First-principles data

Task: estimate the DFT-PBEsol result for SrSc2NbO6 [R32] (remark: without LO-TO splitting).
Answer: ω_max(Γ) 733 cm-1

Q: What does GW (G0W0@PBE) give for Na2Ba2H3F3 [#115] (at 6 GPa)?
A: The calculated lowest direct band-gap energy E_dir is 5.936 eV.